At the r2SCAN+U level, Fe7TcAs8O32 in Pm (remark: the magnetic order is undecided) shows a largest site-resolved magnetic moment of 3.97 Bohr magnetons, a net magnetization of 0.02 T and an energy change from FM to the most stable non-FM ordering of -48 meV per magnetic atom.
At the r2SCAN+U level, BaY7Mo8F48 (barium yttrium molybdenum fluoride) in R-3 (remark: the magnetic order is undecided) shows a largest site-resolved magnetic moment of 1.75 Bohr magnetons, a net magnetization of 0.12 T, an absolute value of the spin polarization at E_F of 100 % and an energy change from FM to the most stable non-FM ordering of 0.0 meV per magnetic atom.
At the r2SCAN level, Sr3Mn2O6 (strontium manganese oxide) in I4/mmm shows a largest site-resolved magnetic moment of 2.96 Bohr magnetons, a net magnetization of 0.00 T and an energy change from FM to the most stable non-FM ordering of -73 meV per magnetic atom.
At the r2SCAN level, Ag16Hg8Ge7WS32 in P1 (remark: the magnetic order is undecided) shows a largest site-resolved magnetic moment of 0.82 Bohr magnetons, a net magnetization of 0.02 T and an energy change from FM to the most stable non-FM ordering of 0.0 meV per magnetic atom.